DFT results

Task: estimate the DFT-r2SCAN result for MnSbTi in P4/nmm.
Answer: length of lattice vector a 4.122 Å, unit-cell parameter c 6.059 Å, calculated density 7.244 g/cm^3 and mean nearest-neighbour distance 2.567 Å